DFT results

r2SCAN+rVV10 predicts that a neutral selenium monovacancy (VSe) (site 1 of 2) in GeSSe in P3m1 (24-atom cell) has a D(E) averaged from about 0.4 eV below to about 0.4 eV above E_F of 0.207 states/eV per atom.
PBEsol gives neutral titanium on the niobium site (TiNb) in TiNbMoSi6 in P2 (36-atom cell) a D(E) averaged from about 0.4 eV below to about 0.4 eV above E_F of 0.325 states/eV per atom.
AM05 gives B substituting for C in TaNbC in P3m1 (1 in 9) a D(E) averaged from about 0.4 eV below to about 0.4 eV above E_F of 0.412 states/eV per atom.
r2SCAN gives a neutral hafnium monovacancy (VHf) (14-fold site) in Hf6NiSb2 in P31m (27-atom cell) a D(E) averaged from about 0.4 eV below to about 0.4 eV above E_F of 0.658 states/eV per atom.
rev-vdW-DF2 gives a neutral W-on-Se antisite (next to 3 W) in TaWSe4 in P-6m2 (24-atom cell) a D(E) averaged from about 0.4 eV below to about 0.4 eV above E_F of 0.518 states/eV per atom.
PBEsol predicts that Co substituting for Si (next to 1 C) in Si4CGe3 in R3m (1 in 16) has a D(E) averaged from about 0.4 eV below to about 0.4 eV above E_F of 0.185 states/eV per atom.
PBE gives a neutral zirconium monovacancy (VZr) in HfZrNbN3 in Imm2 (30-atom cell) a D(E) averaged from about 0.4 eV below to about 0.4 eV above E_F of 0.340 states/eV per atom.
PBEsol gives beta-Ti3Au in Pm-3n a D(E) averaged from about 0.4 eV below to about 0.4 eV above E_F of 1.090 states/eV per atom.